1. CdSnAsP (I212121), C on P's site, in the growth that favours it most: r2SCAN+rVV10 with HSE06 band edges formation energy for EF in the middle of the band gap 2.78 eV
2. niobium trisulphide-HP, (101̄)-oriented surface, S-terminated, with 2 S beneath: r2SCAN+rVV10 surface energy per unit area 0.19 J/m²
3. TiV3O9 (C2/c), (10-1) surface, ending in O over O: r²SCAN mean surface energy γ 0.45 J/m², mean tensile surface stress τ (in-plane average) 1.4 N/m
4. Ru₃Hf₂Sb₂ (R3m), (011̄2)-oriented surface, Ru-terminated, with 2 Hf beneath, from the bulk band edges: r²SCAN conduction band minimum below the vacuum level 3.09 eV